First-principles data

SrZn(AsO4)(OH) (P2_12_12_1) by r²SCAN => elastic modulus c44 33.6 GPa, elastic modulus c55 35.4 GPa, elastic modulus c66 46.6 GPa
Ba4AsS2 (Cmcm) by r²SCAN+rVV10 => mean atoms-in-molecules (AIM) charge on Ba 1.27 e, mean atoms-in-molecules (AIM) charge on As -1.92 e, mean atoms-in-molecules (AIM) charge on S -1.50 e
MoNiPt2 (Pmmn) by r²SCAN => ρλ along the worst axis 26.4 ×10⁻¹⁶ Ω m²
Zr2Cr4Ni3C3 (C2/c) by r²SCAN => plasma energy 1.74 eV, root-mean-square Fermi velocity 1.53 ×10⁵ m/s, interconnect figure of merit ρλ 26.6 ×10⁻¹⁶ Ω m², lowest Drude plasma frequency 1.16 eV, plasma frequency along the direction where it is highest 2.00 eV, resistivity–mean free path product along the best axis 19.9 ×10⁻¹⁶ Ω m²